First-principles data

We ran rev-vdW-DF2 on the dissociation step *CH$_{3}$C(C)C → *CH$_{3}$CC + *C on the (0001) facet of Ru (remark: this method missed its lab check) and found that its E$_{a}$ from the adsorbed reactant is 0.82 eV.